Simulation summary

With HSE06 (partly with r2SCAN force constants) + T-matrix and Boltzmann transport, we obtain for V on Si's site in 3C-SiC [F-43m] (charge +1, no free-carrier scattering, 1e20 defects/cm³) (remark: the same calculation in r2SCAN missed its lab check on dopants that give free carriers; the defect's scattering is probably a little low; from a small supercell, whose images affect the defect strongly) a mean inverse phonon lifetime at 2 THz from defect-induced force-constant changes alone of 0.11 ns⁻¹, a mean inverse phonon lifetime at 3 THz from defect-induced force-constant changes alone of 0.56 ns⁻¹, a mean inverse phonon lifetime at 4 THz from defect-induced force-constant changes alone of 1.7 ns⁻¹, a mean inverse phonon lifetime at 6 THz from defect-induced force-constant changes alone of 7.8 ns⁻¹, a mean inverse phonon lifetime at 8 THz from defect-induced force-constant changes alone of 28 ns⁻¹ and a mean inverse phonon lifetime at 12 THz from defect-induced force-constant changes alone of 31 ns⁻¹.